InRu2Zr (Fm-3m) was studied in HSE06, where its DOS near E_F (about ±0.2 eV) equals 0.672 states/eV per atom and its mean magnitude of the group velocity on the Fermi surface equals 4.219 10⁵ m/s.

hcp Mg was studied in PBEsol, where its DOS near E_F (about ±0.2 eV) equals 0.406 states/eV per atom, its mean magnitude of the group velocity on the Fermi surface equals 9.208 10⁵ m/s, its direction-averaged ω_p equals 7.739 eV, its in-plane Drude plasma frequency equals 7.631 eV, its intraband plasma energy for polarisation parallel to the c axis equals 7.951 eV and its ⟨ρλ⟩ (orientational average) equals 9.436 10⁻¹⁶ Ω m².

Within MS2, PdTi2N (P6_3/mmc) is found to have a DOS near E_F (about ±0.2 eV) of 0.733 states/eV per atom.

RhSi2 (Fm-3m) was studied in PBEsol, where its DOS near E_F (about ±0.2 eV) equals 0.317 states/eV per atom, its mean magnitude of the group velocity on the Fermi surface equals 8.684 10⁵ m/s, its Voigt–Reuss–Hill shear modulus equals 20.16 GPa, its Young's modulus (Voigt–Reuss–Hill average) equals 58.23 GPa, its second-order elastic constant C11 equals 186.8 GPa and its second-order elastic constant C12 equals 166.1 GPa.

Within optB86b-vdW, Cu2Te2S (C2/m) ((001) plane strained biaxially by -3%) is found to have a DOS near E_F (about ±0.2 eV) of 0.516 states/eV per atom.

Hf2RhAu (P4/mmm) was studied in LDA, where its DOS near E_F (about ±0.2 eV) equals 0.838 states/eV per atom and its mean magnitude of the group velocity on the Fermi surface equals 4.512 10⁵ m/s.

LiAu3Y4 (P4/mmm) ((001) plane strained biaxially by -2.4%) was studied in LDA, where its DOS near E_F (about ±0.2 eV) equals 0.733 states/eV per atom, its ΔE vs. the undeformed cell equals 9.361 meV atom⁻¹ and its mean in-plane normal stress in the tension-positive convention equals -2.711 GPa.

Within r2SCAN+SOC, AlGaCdSc (Pmmm) is found to have a DOS near E_F (about ±0.2 eV) of 0.301 states/eV per atom and a mean magnitude of the group velocity on the Fermi surface of 8.080 10⁵ m/s.